Calculated properties

Within DFT-PBE, the calcium platinum germanide Ca2Pt2Ge (C2/c) is found to have a ΔH_f of -0.95 eV atom⁻¹.
the thallium manganese chloride Tl2MnCl6 (Fm-3m) was studied in DFT-PBE, where its ΔH_f equals -1.03 eV atom⁻¹.
the cesium lead tantalum oxide Cs2PbTa2O7 (Fmm2) was studied in DFT-r2SCAN, where its ΔH_f equals -2.57 eV atom⁻¹.
Zr6FeNi2 intermetallic (I4/mcm) was studied in DFT-PBE, where its ΔH_f equals -0.27 eV atom⁻¹.